According to DFT (r2SCAN), AuAg6 (space group R-3m) (at 10 GPa) has an average volume per atom of 16.2 Å3/atom.